First-principles data

Ni3Te (P63/mmc); r2SCAN+rVV10 (remark: the magnetic order is undecided); magnetization M 0.20 μB/atom
Sr15AcBiCr15O64 (P-4); r2SCAN; magnetization M 0.00 μB/atom
Mg5Ta4O15 (P1); PBEsol; magnetization M 0.00 μB/atom
MoGeSi (Cmcm); r2SCAN; magnetization M 0.00 μB/atom